With HSEsol, we obtain for a V_Cd^0 center in Zn2CdMgO4 (R3m) (32-atom simulation cell) a calculated energy separation between the highest filled and lowest empty states of 0.995 eV, a cell spin magnetic moment of 2 μB and a maximum atom-resolved spin moment of 0.566 μB. Calculations on an In_As^0 center (next to 4 In) in Al2In3P3As2 (Imm2) (30-atom simulation cell) with DFT (PBEsol) yield a calculated energy separation between the highest filled and lowest empty states of 0.000 eV. Calculations on a Hf_i^0 center in ZrHf2S4Se2 (P3m1) (36-atom simulation cell) with rVV10 yield a calculated energy separation between the highest filled and lowest empty states of 0.000 eV. Calculations on a N_O center (site 1 of 4) in NiMgP2O7 (C2) (substituted fraction x = 1/21) with DD-RSH-CAM yield a calculated energy separation between the highest filled and lowest empty states of 4.753 eV, a cell spin magnetic moment of 7 μB and a maximum atom-resolved spin moment of 1.861 μB. Calculations on Re substituting for V in alpha-V2O5 (Pmmn) (1 in 8) with hybrid DFT (HSE06) yield a calculated energy separation between the highest filled and lowest empty states of 1.587 eV, a cell spin magnetic moment of 2 μB and a maximum atom-resolved spin moment of 0.746 μB. With DFT (r2SCAN), we obtain for a Zr_Ti center in InTi3N (Pm-3m) (dopant: Zr, 16.7%) a calculated energy separation between the highest filled and lowest empty states of 0.000 eV. Calculations on a Ga_Al center in AlIn6N7 (R3m) (substituted fraction x = 1/4) with r2SCAN+D3(BJ) yield a calculated energy separation between the highest filled and lowest empty states of 0.144 eV. Calculations on Sb substituting for Co in Li2CoSnS4 (Pc) (1 in 4) with r2SCAN0 yield a calculated energy separation between the highest filled and lowest empty states of 1.629 eV, a cell spin magnetic moment of 8 μB and a maximum atom-resolved spin moment of 2.651 μB. Calculations on a neutral S-on-Te antisite in HfZrS3Te (P2/m) (24-atom cell) with SOGGA yield a calculated energy separation between the highest filled and lowest empty states of 0.000 eV. Calculations on PbSnSe2 (P2/m) with DFT (r2SCAN) yield a calculated energy separation between the highest filled and lowest empty states of 0.000 eV. Calculations on a V_In^0 center (site 3 of 4) in Ga2In4As3Sb3 (P1) (36-atom simulation cell) with DFT (LDA) yield a calculated energy separation between the highest filled and lowest empty states of 0.000 eV. With DFT (r2SCAN), we obtain for a Fe_B center in wurtzite BN (substituted fraction x = 1/36) a calculated energy separation between the highest filled and lowest empty states of 1.203 eV.